Relaxed structures from a DFT study of W on Hf's site near the interface of amorphous HfO2 on amorphous SiO2

They can include metastable forms and reference structures, such as a clean host or a free molecule. Learned potentials proposed many of the starting structures, and made any amorphous part.

A periodic cell (Hf39O150Si35W, charge -3, net moment 1 μB), relaxed in r2SCAN:
225
Lattice="11 0 0 0 11 0 0 0 24.3671" pbc="T T T"
O 7.164 3.96 0.041
W 3.774 10.808 0.109
Si 8.04 2.534 0.155
O 1.246 3.404 0.534
O 0.629 8.988 0.481
O 7.079 1.419 0.871
O 9.385 2.939 0.971
Hf 10.662 4.819 1.15
O 8.877 5.993 1.096
Hf 4.329 7.538 1.224
O 6.301 6.819 1.436
O 2.037 0.152 1.548
O 8.738 8.751 1.452
O 5.083 9.522 1.455
Hf 0.036 10.619 1.541
O 4.331 1.071 1.6
Hf 7.314 10.333 1.584
Hf 2.409 2.191 1.944
O 9.132 0.29 1.962
Hf 7.434 5.309 2.407
O 0.631 6.02 2.399
O 4.153 3.371 2.452
O 2.867 8.775 2.51
O 3.367 6.473 2.595
O 0.302 1.525 2.8
Hf 5.749 2.131 2.841
O 7.404 3.248 2.804
Hf 3.724 10.506 2.885
O 6.034 0.145 3.029
Hf 9.34 2.155 3.044
O 9.761 4.334 3.014
O 0.041 9.081 3.013
O 1.723 3.63 3.395
Hf 9.216 8.23 3.408
O 7.511 9.321 3.435
Hf 1.55 7.63 3.478
O 5.769 5.224 3.648
Hf 3.718 4.902 3.733
O 2.818 1.207 3.813
O 7.993 6.553 3.894
O 8.383 0.88 4.348
Hf 0.202 4.899 4.419
O 10.614 6.984 4.531
O 5.572 1.758 4.82
O 2.023 5.934 4.774
O 4.394 9.969 4.781
Hf 1.288 2.03 4.888
O 10.207 2.817 4.928
Hf 6.396 10.187 4.854
O 2.046 8.661 5.202
O 9.315 8.99 5.337
O 3.878 3.837 5.45
Hf 6.492 6.186 5.372
O 6.049 8.217 5.388
O 0.276 0.286 5.509
O 4.408 6.292 5.569
O 1.307 3.823 5.897
O 7.394 4.421 5.894
Hf 9.235 0.085 5.951
Hf 4.044 8.34 6.126
O 10.114 5.265 6.226
Hf 4.499 2.172 6.409
Hf 9.844 7.283 6.435
Hf 8.992 3.543 6.537
O 2.493 1.568 6.565
O 7.322 10.531 6.622
Hf 2.735 5.129 6.668
Hf 1.074 9.848 6.722
O 7.924 6.811 6.964
O 8.549 1.65 7.051
O 0.519 7.937 7.327
O 2.935 9.776 7.309
O 4.988 0.436 7.427
O 3.168 6.994 7.569
O 10 10.079 7.606
O 6.017 2.734 7.715
O 5.099 8.657 7.877
O 3.446 3.601 8.002
O 0.024 2.908 8.077
O 1.265 5.437 8.117
Hf 6.901 0.84 8.153
O 5.617 5.641 8.294
O 1.06 0.196 8.433
Hf 1.805 2.066 8.441
O 8.784 4.107 8.5
Hf 7.678 5.902 8.793
Hf 4.064 10.338 8.921
Hf 1.729 7.307 8.996
Hf 5.146 3.829 9.246
Hf 10.791 4.54 9.202
O 9.664 6.43 9.174
Hf 4.841 7.324 9.317
O 3.404 1.26 9.499
O 6.16 10.357 9.518
Hf 10.338 10.549 9.532
O 8.472 0.998 9.569
O 3.186 8.604 9.667
O 6.914 7.452 9.801
O 0.452 8.793 9.808
O 3.392 6.04 10.043
O 5.98 2.073 10.166
O 6.91 4.483 10.173
O 1.404 3.465 10.285
Hf 8.019 2.775 10.504
O 9.043 9.177 10.539
O 0.838 6.104 10.58
O 0.016 0.856 10.841
O 9.844 3.617 10.892
Hf 10.274 7.514 10.899
Hf 7.075 9.267 10.906
O 4.018 3.67 11.001
O 5.139 8.294 11.295
O 3.975 10.598 11.291
Hf 4.26 1.66 11.406
Hf 2.49 4.982 11.456
Hf 0.277 2.501 11.793
O 8.923 6.525 12.045
Si 4.201 9.282 12.186
O 7.273 10.756 12.167
O 2.403 1.867 12.332
O 7.953 2.268 12.393
O 0.263 7.91 12.563
Si 7.03 1.092 13.027
O 5.477 1.549 12.959
O 0.945 4.258 12.96
O 3.399 5.822 13.041
O 7.235 8.165 13.04
O 2.915 8.657 12.956
Si 8.359 7.034 13.437
O 5.165 9.701 13.46
O 0.288 1.773 13.687
Si 1.838 1.387 13.797
O 2.024 10.824 14.003
Si 0.027 7.603 14.107
Si 6.117 8.627 14.174
O 9.576 4.119 14.301
O 7.67 5.882 14.338
Si 2.325 9.3 14.332
Si 0.176 4.535 14.381
Si 4.267 5.99 14.368
O 5.298 7.263 14.42
O 9.435 7.809 14.388
O 7.496 0.817 14.569
O 5.054 4.581 14.619
O 0.371 6.117 14.606
O 2.736 2.171 14.878
O 0.997 8.605 14.92
Si 8.382 4.728 15.226
O 6.984 9.328 15.362
O 3.421 9.253 15.527
O 3.41 6.229 15.745
O 7.193 3.775 15.822
O 0.682 3.866 15.765
Si 7.642 10.79 15.782
Si 5.57 3.884 15.989
O 4.895 2.432 16.283
Si 3.341 1.983 16.356
O 9.18 10.805 16.351
O 9.172 5.37 16.483
O 3.039 0.485 16.846
O 0.253 1.44 16.801
Si 3.349 9.919 16.992
O 6.801 0.287 17.069
Si 0.847 2.948 17.07
O 5.028 4.805 17.234
Si 4.141 6.177 17.193
O 2.446 2.9 17.357
O 5.221 7.361 17.432
Si 9.995 0.655 17.479
O 4.733 9.872 17.745
O 2.327 9.05 17.882
Si 8.875 5.718 18.024
O 7.513 6.513 18.11
O 9.101 1.832 18.183
Si 6.15 10.377 18.219
O 3.018 6.444 18.325
O 0.103 3.494 18.411
O 7.001 9.023 18.488
O 10.073 6.601 18.613
Si 6.382 7.526 18.555
O 10.491 10.71 18.701
O 8.654 4.346 18.835
Si 9.649 3.104 19.041
Si 2.56 7.876 18.986
O 5.962 0.209 19.565
O 1.171 7.647 19.692
Si 10.64 7.313 19.942
O 5.877 7.153 20.039
O 3.623 8.4 20.08
Si 9.948 10.309 20.192
O 9.878 8.702 20.256
O 8.452 10.859 20.365
O 9.68 2.837 20.643
Si 7.03 0.527 20.727
O 7.19 2.129 20.733
Si 4.693 7.649 21.054
O 10.535 6.322 21.203
O 10.889 10.949 21.339
Si 8.339 2.887 21.574
O 3.926 6.359 21.656
O 7.806 4.37 21.872
O 6.506 0.024 22.127
O 5.294 8.68 22.118
O 1.103 2.034 22.456
O 1.167 7.765 22.647
Si 0.595 0.494 22.702
O 5.231 4.357 22.705
Si 10.796 6.839 22.736
O 2.658 4.219 22.762
Si 3.897 5.285 22.883
O 1.891 10.437 22.936
O 8.513 2.144 23.003
Si 6.747 4.803 23.03
Si 5.658 10.003 23.081
O 6.865 6.372 23.168
O 9.517 7.713 23.159
Si 2.003 2.925 23.491
O 10.994 5.589 23.715
Si 1.666 8.923 23.659
O 10.747 0.417 24.045
O 6.96 9.387 24.041
O 3.036 1.863 24.151
O 3.215 8.787 24.178
O 3.898 6.105 24.257
Hf 7.976 7.545 24.347

A periodic cell (Hf39O150Si35W, charge -2), relaxed in r2SCAN:
225
Lattice="11 0 0 0 11 0 0 0 24.3671" pbc="T T T"
O 7.189 3.826 0.007
Si 8.127 2.502 0.153
Hf 7.729 7.498 0.176
O 1.572 3.129 0.426
O 0.728 8.981 0.466
O 7.201 1.385 0.924
O 9.428 2.938 1.064
Hf 4.105 7.605 1.068
O 4.616 9.801 1.115
Hf 10.449 4.877 1.222
O 6.015 7.44 1.345
O 8.783 8.743 1.447
O 2.131 0.236 1.479
O 4.265 1.303 1.545
Hf 0.163 10.62 1.478
O 8.689 5.941 1.552
Hf 7.431 10.345 1.585
O 9.231 0.223 1.978
Hf 2.437 2.288 2.07
O 0.605 5.953 2.383
O 2.916 8.859 2.545
O 3.272 6.497 2.558
O 4.231 3.485 2.658
O 0.322 1.474 2.836
Hf 5.737 2.105 2.801
O 5.904 0.045 2.888
O 7.457 3.12 2.947
Hf 3.753 10.608 2.911
O 0.124 9.128 2.971
Hf 9.343 1.991 3.092
O 9.788 4.222 3.265
Hf 7.859 5.077 3.289
O 1.603 3.579 3.426
Hf 9.281 8.34 3.401
O 7.498 9.316 3.415
Hf 1.598 7.678 3.475
Hf 3.967 5.136 3.811
O 5.951 5.526 3.753
O 2.801 1.184 3.87
O 8.208 0.716 4.289
Hf 0.37 4.982 4.413
O 8.229 6.782 4.407
O 10.747 7.053 4.44
O 5.535 1.644 4.779
O 2.131 5.975 4.784
O 4.406 10 4.772
Hf 6.442 10.282 4.828
Hf 1.25 1.99 4.924
O 10.074 2.407 5.095
O 2.065 8.672 5.212
O 9.421 9.134 5.3
O 3.914 3.887 5.447
O 0.305 0.218 5.466
O 7.642 4.478 5.467
O 6.087 8.303 5.499
O 4.43 6.38 5.61
Hf 6.496 6.362 5.716
O 1.281 3.83 5.883
Hf 9.243 0.294 5.966
O 10.173 5.288 6.133
Hf 4.005 8.427 6.145
Hf 9.767 7.306 6.245
Hf 4.471 2.175 6.388
Hf 9.06 3.587 6.538
O 2.466 1.59 6.582
O 7.314 10.631 6.617
Hf 2.734 5.117 6.695
Hf 0.967 9.844 6.739
O 8.429 1.766 7.094
O 8.001 6.815 7.121
O 0.386 7.921 7.261
O 2.824 9.71 7.408
O 4.914 0.459 7.479
O 3.156 6.983 7.565
O 9.912 10.191 7.585
O 5.954 2.81 7.658
O 5.06 8.694 7.901
O 10.995 2.951 8.038
O 3.413 3.594 8.005
O 1.251 5.455 8.121
O 5.783 5.698 8.102
Hf 6.82 0.899 8.179
O 0.973 0.234 8.375
Hf 1.771 2.054 8.472
O 8.775 4.165 8.469
Hf 1.65 7.38 8.876
Hf 7.756 5.941 8.96
Hf 4.028 10.295 8.976
Hf 10.803 4.538 9.232
Hf 5.09 3.937 9.269
Hf 4.867 7.309 9.322
O 9.733 6.386 9.357
O 3.325 1.2 9.516
Hf 10.252 10.617 9.514
O 8.439 1.02 9.589
O 6.121 10.382 9.565
O 3.177 8.466 9.72
O 0.423 8.867 9.723
O 6.907 7.5 9.838
O 3.774 5.729 9.961
O 5.945 2.111 10.093
O 6.874 4.527 10.207
O 1.393 3.498 10.275
Hf 7.973 2.786 10.535
O 1.054 6.252 10.584
O 9.047 9.204 10.57
O 0.039 0.913 10.766
O 9.822 3.604 10.886
O 3.994 3.576 11.046
Hf 10.359 7.605 10.952
Hf 7.068 9.295 10.95
O 5.134 8.275 11.31
O 3.91 10.532 11.288
Hf 4.225 1.609 11.396
Hf 2.56 4.99 11.437
Hf 0.281 2.512 11.806
O 8.986 6.58 12.053
Si 4.18 9.239 12.212
O 7.3 10.786 12.194
O 2.379 1.809 12.326
O 7.888 2.309 12.414
O 0.269 8.039 12.626
O 5.438 1.52 12.943
O 0.982 4.259 12.927
O 3.441 5.833 13.008
O 7.25 8.177 13.043
O 2.925 8.611 13.026
Si 6.996 1.107 13.056
Si 8.38 7.049 13.444
O 5.169 9.698 13.451
O 0.274 1.76 13.676
Si 1.819 1.343 13.8
O 1.976 10.778 14.006
Si 0.022 7.636 14.153
Si 6.124 8.63 14.179
O 9.598 4.113 14.259
Si 0.194 4.542 14.347
O 7.689 5.869 14.302
Si 4.288 5.987 14.359
O 5.316 7.26 14.414
O 9.43 7.818 14.43
Si 2.321 9.275 14.39
O 0.378 6.124 14.543
O 7.439 0.853 14.597
O 5.06 4.57 14.597
O 2.731 2.112 14.875
O 1.004 8.581 15.011
Si 8.397 4.712 15.193
O 6.979 9.341 15.362
O 3.415 9.262 15.583
O 0.715 3.883 15.725
O 3.418 6.222 15.726
O 7.201 3.763 15.785
Si 7.609 10.809 15.796
Si 5.577 3.87 15.969
O 4.892 2.421 16.261
O 9.155 10.841 16.324
Si 3.34 1.963 16.36
O 9.194 5.346 16.449
O 0.248 1.466 16.759
O 3.026 0.48 16.898
Si 0.854 2.969 17.038
O 6.76 0.282 17.084
Si 3.312 9.908 17.06
O 5.044 4.798 17.21
Si 4.156 6.171 17.177
O 2.45 2.911 17.334
Si 9.998 0.675 17.442
O 5.242 7.354 17.391
O 4.695 9.848 17.811
Si 8.899 5.717 17.989
O 7.563 6.558 18.047
O 2.295 9.028 17.955
O 9.118 1.84 18.18
Si 6.114 10.38 18.244
O 3.046 6.434 18.321
O 0.104 3.526 18.368
Si 6.396 7.518 18.521
O 6.972 9.031 18.508
O 10.119 6.566 18.587
O 10.505 10.688 18.625
O 8.646 4.353 18.808
Si 9.662 3.126 19.018
Si 2.56 7.83 19.036
O 5.91 0.257 19.568
O 1.199 7.51 19.778
O 5.888 7.088 19.989
Si 10.635 7.255 19.951
O 3.635 8.357 20.126
Si 9.903 10.279 20.086
O 9.911 8.678 20.204
O 8.39 10.793 20.177
O 9.731 2.874 20.622
Si 7.049 0.528 20.671
O 7.269 2.114 20.751
Si 4.75 7.6 21.045
O 10.345 6.289 21.211
O 10.715 10.996 21.275
Si 8.418 2.883 21.584
O 3.997 6.317 21.671
O 7.837 4.348 21.891
O 6.6 0.002 22.094
O 5.452 8.614 22.08
O 1.068 1.974 22.368
Si 0.51 0.456 22.602
O 2.705 4.119 22.627
O 0.934 7.672 22.639
O 5.242 4.26 22.702
O 1.754 10.336 22.707
Si 10.553 6.778 22.763
Si 3.918 5.206 22.859
O 8.657 2.133 23.014
Si 5.724 9.981 23.002
Si 6.752 4.697 23.054
Si 2.151 2.756 23.299
O 6.814 6.248 23.319
O 9.297 7.603 23.286
O 3.287 1.568 23.508
Si 1.589 8.864 23.503
O 10.75 5.508 23.769
O 3.16 8.679 23.852
O 10.752 0.376 24.005
O 6.938 9.454 24.1
W 3.727 10.858 24.199
O 3.827 5.984 24.257

A periodic cell (Hf39O150Si35W, charge -2, net moment 2 μB), relaxed in r2SCAN:
225
Lattice="11 0 0 0 11 0 0 0 24.3671" pbc="T T T"
O 7.156 3.967 0.065
W 3.715 10.818 0.073
Si 8.029 2.54 0.169
O 1.253 3.388 0.533
O 0.64 8.966 0.481
O 7.057 1.426 0.888
O 9.377 2.938 0.985
O 8.867 6.003 1.101
Hf 10.657 4.822 1.151
Hf 4.321 7.531 1.212
O 4.916 9.649 1.311
O 8.784 8.779 1.434
O 6.291 6.886 1.456
Hf 0.037 10.597 1.542
O 2.056 0.091 1.562
O 4.276 1.046 1.61
Hf 7.363 10.351 1.597
O 9.131 0.304 1.942
Hf 2.381 2.174 1.963
Hf 7.441 5.3 2.424
O 0.607 6.024 2.403
O 4.142 3.348 2.461
O 3.317 6.438 2.533
O 2.977 8.768 2.595
O 0.3 1.508 2.767
Hf 5.742 2.119 2.831
O 7.397 3.239 2.818
O 5.982 0.092 3.023
O 9.742 4.335 3.02
O 0.063 9.081 3.013
Hf 3.762 10.525 3.017
Hf 9.337 2.156 3.055
O 1.705 3.612 3.392
Hf 9.232 8.22 3.406
O 7.501 9.291 3.393
Hf 1.572 7.63 3.488
O 5.764 5.24 3.626
Hf 3.723 4.909 3.728
O 2.79 1.182 3.822
O 8.005 6.548 3.895
O 8.358 0.832 4.329
Hf 0.196 4.915 4.417
O 10.632 7.005 4.539
O 5.552 1.769 4.794
O 2.03 5.939 4.756
Hf 1.276 2.043 4.919
O 10.197 2.791 4.927
O 4.426 10.023 4.86
Hf 6.449 10.164 4.869
O 2.07 8.674 5.198
O 9.276 8.993 5.316
O 3.852 3.826 5.431
Hf 6.497 6.18 5.38
O 6.051 8.216 5.377
O 0.275 0.283 5.505
O 4.414 6.285 5.559
O 1.287 3.845 5.889
O 7.391 4.412 5.867
Hf 9.242 0.103 5.967
O 10.099 5.278 6.205
Hf 4.051 8.337 6.154
Hf 4.499 2.178 6.414
Hf 9.836 7.298 6.444
Hf 8.988 3.556 6.545
O 2.485 1.583 6.57
O 7.329 10.538 6.639
Hf 2.735 5.126 6.673
Hf 1.08 9.853 6.732
O 8.545 1.66 7.045
O 7.916 6.808 6.961
O 0.528 7.937 7.311
O 2.938 9.775 7.325
O 4.984 0.453 7.445
O 3.168 6.993 7.558
O 9.993 10.059 7.592
O 6.02 2.75 7.701
O 5.108 8.654 7.884
O 3.451 3.603 7.993
O 0.025 2.92 8.061
O 1.266 5.441 8.107
Hf 6.893 0.855 8.173
O 5.626 5.649 8.292
O 1.041 0.204 8.413
Hf 1.797 2.065 8.466
O 8.784 4.119 8.495
Hf 7.682 5.913 8.807
Hf 4.073 10.339 8.939
Hf 1.732 7.309 8.994
Hf 5.151 3.838 9.248
Hf 10.794 4.545 9.202
O 9.675 6.443 9.154
Hf 4.847 7.324 9.336
O 3.395 1.252 9.505
O 6.165 10.359 9.524
Hf 10.33 10.553 9.528
O 8.482 1.006 9.567
O 3.191 8.598 9.668
O 6.919 7.458 9.809
O 0.455 8.799 9.793
O 3.399 6.031 10.031
O 5.985 2.072 10.146
O 6.914 4.488 10.176
O 1.407 3.463 10.275
Hf 8.022 2.78 10.514
O 9.049 9.184 10.54
O 0.843 6.106 10.572
O 0.036 0.865 10.813
O 9.85 3.617 10.885
Hf 10.283 7.522 10.899
Hf 7.083 9.271 10.921
O 4.022 3.668 10.996
O 5.142 8.296 11.297
O 3.98 10.596 11.291
Hf 4.259 1.661 11.412
Hf 2.494 4.981 11.457
Hf 0.281 2.5 11.796
O 8.924 6.531 12.029
Si 4.207 9.283 12.194
O 7.284 10.769 12.163
O 2.406 1.868 12.332
O 7.955 2.277 12.399
O 0.273 7.909 12.558
Si 7.035 1.097 13.033
O 5.482 1.554 12.955
O 0.951 4.253 12.955
O 3.404 5.826 13.029
O 7.243 8.169 13.035
O 2.926 8.654 12.966
Si 8.365 7.032 13.428
O 5.177 9.706 13.459
O 0.289 1.76 13.679
Si 1.841 1.384 13.799
O 2.041 10.823 14.003
Si 0.036 7.603 14.104
Si 6.125 8.626 14.174
O 9.58 4.12 14.288
O 7.675 5.88 14.325
Si 2.336 9.3 14.342
Si 0.179 4.535 14.379
Si 4.27 5.992 14.359
O 5.303 7.263 14.41
O 9.443 7.805 14.378
O 7.501 0.817 14.571
O 5.052 4.58 14.609
O 0.382 6.115 14.599
O 2.73 2.175 14.879
O 1.002 8.606 14.92
Si 8.382 4.723 15.213
O 6.992 9.323 15.362
O 3.43 9.253 15.539
O 3.409 6.234 15.733
O 7.191 3.77 15.806
O 0.677 3.862 15.764
Si 7.64 10.788 15.784
Si 5.569 3.886 15.98
O 4.892 2.437 16.28
Si 3.339 1.987 16.357
O 9.172 10.805 16.366
O 9.169 5.356 16.478
O 3.042 0.488 16.846
O 0.246 1.44 16.81
Si 3.346 9.923 17.003
O 6.78 0.286 17.058
Si 0.843 2.949 17.073
O 5.033 4.813 17.222
Si 4.143 6.183 17.18
O 2.442 2.901 17.359
O 5.221 7.371 17.417
Si 9.991 0.655 17.489
O 4.715 9.876 17.787
O 2.314 9.056 17.887
Si 8.869 5.709 18.016
O 7.507 6.506 18.101
O 9.097 1.825 18.207
Si 6.148 10.377 18.217
O 3.025 6.45 18.318
O 0.1 3.495 18.415
Si 6.383 7.528 18.537
O 7.005 9.025 18.481
O 10.066 6.597 18.601
O 10.487 10.707 18.712
O 8.652 4.345 18.844
Si 9.65 3.105 19.05
Si 2.551 7.874 18.979
O 5.991 0.211 19.567
O 1.166 7.629 19.69
Si 10.633 7.3 19.93
O 5.872 7.158 20.024
O 3.604 8.398 20.091
Si 9.96 10.296 20.2
O 9.876 8.69 20.26
O 8.478 10.865 20.429
Si 7.046 0.536 20.732
O 9.685 2.841 20.658
O 7.193 2.137 20.753
Si 4.686 7.637 21.035
O 10.517 6.307 21.194
O 10.935 10.908 21.344
Si 8.347 2.893 21.588
O 3.931 6.347 21.651
O 7.824 4.378 21.9
O 6.482 0.034 22.127
O 5.294 8.664 22.114
O 1.102 2.034 22.449
O 1.139 7.774 22.615
Si 0.605 0.495 22.698
O 5.241 4.349 22.71
Si 10.775 6.831 22.719
O 2.672 4.207 22.771
Si 3.909 5.277 22.877
O 8.503 2.144 23.021
Si 6.752 4.806 23.043
O 1.936 10.454 22.974
Si 5.675 9.975 23.053
O 6.857 6.376 23.195
O 9.5 7.707 23.154
Si 2.002 2.919 23.487
Si 1.654 8.9 23.642
O 10.99 5.596 23.72
O 10.766 0.4 24.044
O 3.029 1.825 24.128
O 3.203 8.766 24.145
O 6.929 9.402 24.07
O 3.91 6.106 24.248
Hf 7.978 7.547 24.361

A periodic cell (Hf39O150Si35W, charge -3, net moment 3 μB), relaxed in r2SCAN:
225
Lattice="11 0 0 0 11 0 0 0 24.3671" pbc="T T T"
O 7.158 3.942 0.054
W 3.942 10.839 0.133
Si 8.046 2.524 0.162
O 1.255 3.381 0.544
O 0.679 8.995 0.459
O 7.111 1.404 0.906
O 9.394 2.916 0.975
O 8.871 5.969 1.129
Hf 10.672 4.786 1.156
Hf 4.269 7.562 1.176
O 6.251 6.823 1.425
O 5.042 9.532 1.412
O 8.754 8.715 1.462
Hf 0.116 10.608 1.522
O 2.139 0.121 1.563
Hf 7.373 10.321 1.605
O 4.345 1.136 1.686
Hf 2.455 2.196 1.941
O 9.179 0.248 1.971
Hf 7.367 5.335 2.385
O 0.623 6.032 2.392
O 4.189 3.399 2.485
O 3.329 6.471 2.562
O 2.939 8.801 2.563
O 0.339 1.513 2.801
O 7.426 3.275 2.814
Hf 5.778 2.142 2.883
O 6.025 0.113 3.044
Hf 9.369 2.131 3.039
O 9.851 4.261 3.021
O 0.073 9.067 3.003
Hf 3.787 10.535 2.999
O 1.757 3.631 3.408
Hf 9.247 8.216 3.41
O 7.53 9.3 3.434
Hf 1.575 7.636 3.472
Hf 3.714 4.926 3.74
O 5.757 5.247 3.669
O 2.831 1.196 3.842
O 7.999 6.54 3.882
O 8.361 0.845 4.34
Hf 0.22 4.907 4.421
O 10.634 6.989 4.54
O 5.591 1.76 4.846
O 2.035 5.948 4.777
Hf 1.295 2.038 4.894
O 4.43 10.013 4.853
Hf 6.454 10.181 4.875
O 10.201 2.762 4.956
O 2.072 8.67 5.208
O 9.325 8.998 5.336
Hf 6.503 6.192 5.378
O 6.06 8.225 5.395
O 0.296 0.278 5.508
O 3.884 3.846 5.458
O 4.415 6.306 5.585
O 1.307 3.835 5.9
O 7.39 4.427 5.906
Hf 9.261 0.118 5.959
O 10.112 5.269 6.217
Hf 4.056 8.346 6.151
Hf 4.503 2.186 6.426
Hf 9.851 7.293 6.441
Hf 8.995 3.554 6.542
O 2.496 1.583 6.577
O 7.35 10.534 6.647
Hf 2.743 5.137 6.677
Hf 1.085 9.849 6.729
O 7.93 6.82 6.968
O 8.547 1.663 7.058
O 0.527 7.941 7.33
O 2.942 9.783 7.327
O 4.994 0.45 7.45
O 3.175 7.001 7.583
O 10.006 10.089 7.605
O 6.021 2.746 7.729
O 5.109 8.666 7.895
O 3.45 3.612 8.011
O 0.025 2.918 8.081
O 1.267 5.446 8.121
Hf 6.905 0.848 8.166
O 5.619 5.651 8.307
O 1.061 0.206 8.437
Hf 1.804 2.073 8.453
O 8.786 4.12 8.504
Hf 7.679 5.912 8.798
Hf 4.069 10.349 8.938
Hf 1.732 7.314 9.008
Hf 10.793 4.55 9.207
O 9.668 6.442 9.168
Hf 5.15 3.839 9.258
Hf 4.842 7.331 9.334
O 3.403 1.269 9.509
O 6.165 10.367 9.536
Hf 10.339 10.56 9.534
O 8.476 1.01 9.579
O 3.187 8.613 9.679
O 6.917 7.459 9.813
O 0.45 8.803 9.809
O 3.389 6.051 10.054
O 5.98 2.083 10.179
O 6.915 4.493 10.182
O 1.403 3.476 10.289
Hf 8.017 2.783 10.518
O 9.041 9.192 10.541
O 0.835 6.115 10.587
O 0.02 0.868 10.842
O 9.842 3.628 10.898
Hf 10.266 7.526 10.896
Hf 7.075 9.274 10.923
O 4.018 3.681 11.009
O 5.135 8.302 11.304
O 3.974 10.607 11.3
Hf 4.255 1.671 11.415
Hf 2.489 4.991 11.467
Hf 0.275 2.513 11.797
O 8.908 6.538 12.035
Si 4.192 9.287 12.193
O 7.271 10.76 12.189
O 2.399 1.884 12.336
O 7.948 2.274 12.405
O 0.242 7.928 12.562
O 2.897 8.662 12.947
Si 7.021 1.1 13.042
O 5.47 1.558 12.967
O 0.947 4.27 12.962
O 3.406 5.827 13.049
O 7.216 8.165 13.047
Si 8.341 7.032 13.432
O 5.149 9.702 13.473
O 0.285 1.791 13.692
Si 1.833 1.399 13.8
O 2.01 10.833 13.983
Si 0.003 7.616 14.104
Si 6.108 8.634 14.188
O 9.581 4.12 14.304
O 7.663 5.869 14.326
Si 2.295 9.308 14.318
Si 0.178 4.549 14.383
Si 4.267 5.99 14.381
O 5.292 7.268 14.445
O 9.411 7.808 14.387
O 7.47 0.838 14.589
O 5.058 4.581 14.63
O 0.365 6.133 14.595
O 2.738 2.17 14.882
O 0.961 8.629 14.913
Si 8.384 4.731 15.226
O 6.982 9.342 15.367
O 3.379 9.249 15.516
O 7.197 3.783 15.837
O 0.701 3.898 15.769
O 3.397 6.215 15.752
Si 7.639 10.804 15.794
Si 5.57 3.879 15.999
O 4.9 2.421 16.282
O 9.188 10.836 16.329
Si 3.342 1.979 16.361
O 9.188 5.389 16.467
O 0.261 1.474 16.781
O 3.017 0.485 16.852
Si 3.325 9.915 16.98
O 6.825 0.284 17.104
Si 0.86 2.974 17.072
O 5.013 4.788 17.245
Si 4.12 6.156 17.204
O 2.459 2.912 17.357
O 5.195 7.341 17.445
Si 10.003 0.689 17.456
O 4.74 9.859 17.661
O 2.33 9.046 17.899
Si 8.893 5.758 18.005
O 7.518 6.536 18.062
O 9.118 1.873 18.163
Si 6.119 10.371 18.22
O 2.992 6.429 18.331
O 0.122 3.517 18.417
O 6.946 9.012 18.525
O 10.077 6.669 18.586
Si 6.366 7.503 18.554
O 10.51 10.728 18.662
O 8.681 4.393 18.828
Si 9.659 3.137 19.036
Si 2.566 7.869 19
O 5.848 0.22 19.55
O 1.185 7.657 19.73
Si 10.641 7.344 19.94
O 5.888 7.077 20.035
O 3.662 8.376 20.072
Si 9.878 10.349 20.125
O 8.345 10.823 20.107
O 9.903 8.745 20.269
Si 6.995 0.51 20.647
O 9.655 2.863 20.636
O 7.178 2.104 20.722
Si 4.715 7.601 21.048
O 10.493 6.316 21.166
O 10.6 0.139 21.321
Si 8.319 2.872 21.569
O 3.926 6.326 21.648
O 7.761 4.345 21.867
O 5.355 8.622 22.106
O 6.608 10.937 22.067
O 1.096 1.991 22.452
Si 0.492 0.468 22.647
O 1.604 10.259 22.635
O 2.629 4.192 22.749
O 5.206 4.337 22.739
Si 10.781 6.749 22.722
O 1.184 7.596 22.704
Si 3.863 5.26 22.882
O 8.496 2.135 23.003
Si 6.726 4.781 23.042
Si 5.767 9.939 23.041
O 6.867 6.348 23.187
O 9.537 7.669 23.168
Si 1.989 2.887 23.483
Si 1.647 8.897 23.564
O 10.892 5.459 23.664
O 10.765 0.433 24.07
O 3.204 8.814 24.066
O 7.02 9.363 24.051
O 3.052 1.864 24.154
O 3.85 6.095 24.246
Hf 8.005 7.509 24.351
